DFT results

The complex formed by a nitrogen-on-oxygen substitution and a magnesium-on-aluminum substitution in α-Al$_{2}$O$_{3}$ (charge +3, spin 1/2, about C1 symmetry, nucleus: Al with 6 O at 1.84 to 1.97 Å, 2.73 Å from the atom with the most spin) was studied in HSE06, where its ²⁷Al quadrupolar coupling constant equals 3.29 MHz, its quadrupole asymmetry parameter equals 0.41, its spin density integrated over the atom's Voronoi cell equals 0.008 electrons, its l = 0 projected spin population in the atom's PAW sphere equals 0.002 electrons, its p-projected spin magnetization within the atom's PAW sphere equals 0.004 electrons and its N$_{d}$↑ − N$_{d}$↓ in the atom's PAW sphere equals 0.002 electrons.